Simulation summary

ωB97M-V/SMD//B3LYP-D4 predicts that the aqueous cleavage of the Si-Si bond of SiH-Si at a corner of a ten-atom cage cut from silicon and capped with H, as on a (111) face (a cluster model of silicon) by water (helped by NH3) (3 further explicit waters, etchant at 1 mol/L, direct path with no adduct) (remark: this method missed its lab check; the change with temperature is unreliable) has an activation free energy at 80 °C (largest rise from the reactants or any earlier minimum) of 99.4 kJ mol⁻¹ and a log10 of the per-bond transition state theory rate in s⁻¹ at 80 °C in 1 M etchant of -1.8.

ωB97M-V/SMD//B3LYP-D4 gives aqueous Si-O scission with H2O2 as the etching species (no O-O cleavage, SiF3-OSiH3 cluster for SiO2) (3 further explicit waters, etchant at 1 mol/L, associative path) (remark: this method missed its lab check; the change with temperature is unreliable) an activation free energy at 80 °C (largest rise from the reactants or any earlier minimum) of 69.6 kJ mol⁻¹ and a log10 of the per-bond transition state theory rate in s⁻¹ at 80 °C in 1 M etchant of 2.6.

ωB97M-V/SMD//B3LYP-D4 predicts that Zr-O bond breaking by HF(aq) plus H3O⁺(aq) in ZrO2 modeled as a ZrF3-OZr(OH)3 cluster (3 further explicit waters, etchant at 1 mol/L, its parts already together, a path on which the metal first binds the new group) (remark: this method missed its lab check; the change with temperature is unreliable; the metal has fewer neighbors than in many solids, so may react far more easily than its film; the metal may hold too few waters; ωB97M-V's barriers on metals are below measured ones; forms with a further bridge, which can be much lower, were left out) has an activation free energy at 80 °C (largest rise from the reactants or any earlier minimum) of 40.9 kJ mol⁻¹ and a log10 of the pseudo-first-order Eyring rate constant per bond in s⁻¹ at 80 °C and 1 mol/L preassociated etchant of 6.8.

ωB97M-V/SMD//B3LYP-D4 gives Zr–O bond cleavage in the zirconium silicate cluster model Zr(OSiH3)2(OH)–OSiH3 by aqueous H2O2 with the reagent's O–O bond left intact (3 further explicit waters, etchant at 1 mol/L, a path on which the metal first binds the new group) (remark: this method missed its lab check; the change with temperature is unreliable; the metal has fewer neighbors than in many solids, so may react far more easily than its film; the metal may hold too few waters; ωB97M-V's barriers on metals are below measured ones; forms with a further bridge, which can be much lower, were left out) an activation free energy at 80 °C (largest rise from the reactants or any earlier minimum) of 38.3 kJ mol⁻¹ and a log10 of the per-bond transition state theory rate in s⁻¹ at 80 °C in 1 M etchant of 7.2.

ωB97M-V/SMD//B3LYP-D4 predicts that the aqueous cleavage of the Si-Ge bond of Si(OH)3-Ge(GeH3)3 (a cluster model of SiGe) by OH⁻ (3 further explicit waters, etchant at 1 mol/L, associative path) (remark: this method missed its lab check; the change with temperature is unreliable; ωB97M-V's barriers for Ge and SiGe are far above those from measured etch rates) has an activation free energy at 80 °C (largest rise from the reactants or any earlier minimum) of 52.7 kJ mol⁻¹ and a log10 of the per-bond transition state theory rate in s⁻¹ at 80 °C in 1 M etchant of 5.1.

ωB97M-V/SMD//B3LYP-D4 predicts that the aqueous cleavage of the Ge-O bond of GeH(SiH3)2-OH (a cluster model of SiGe) by OH⁻ (3 further explicit waters, etchant at 1 mol/L, associative path) (remark: this method missed its lab check; the change with temperature is unreliable) has an activation free energy at 80 °C (largest rise from the reactants or any earlier minimum) of 47.5 kJ mol⁻¹ and a log10 of the per-bond transition state theory rate in s⁻¹ at 80 °C in 1 M etchant of 5.8.

ωB97M-V/SMD//B3LYP-D4 gives the HF-assisted oxidation by H2O2 in water of the Ge-Si bond in a Ge(SiH3)2(OH)-SiH3 cluster representing SiGe (3 further explicit waters, etchant at 1 mol/L, its parts already together, multistep oxidation) (remark: this method missed its lab check; the change with temperature is unreliable; ωB97M-V's barriers for Ge and SiGe are far above those from measured etch rates) an activation free energy at 80 °C (largest rise from the reactants or any earlier minimum) of 80.4 kJ mol⁻¹ and a log10 of the pseudo-first-order Eyring rate constant per bond in s⁻¹ at 80 °C and 1 mol/L preassociated etchant of 1.0.

ωB97M-V/SMD//B3LYP-D4 predicts that HF-assisted hydrolysis of the Si–N bond in the silicon nitride cluster model Si(OH)3-NHSiH3 in aqueous solution (3 further explicit waters, etchant at 1 mol/L, associative path) (remark: this method missed its lab check; the change with temperature is unreliable; another of the molecules may react from a side branch more easily; ωB97M-V's Si-N barriers are far below those from measured etch rates) has an activation free energy at 80 °C (largest rise from the reactants or any earlier minimum) of 61.1 kJ mol⁻¹.